Within r2SCAN meta-GGA, a neutral Pd self-interstitial in F6 Pd1 Sr1 (space group R-3) (32-atom cell) is found to have a calculated widest DOS gap near the Fermi level E_F of 0.932 eV and a calculated energy separation between the highest filled and lowest empty states of 0.400 eV.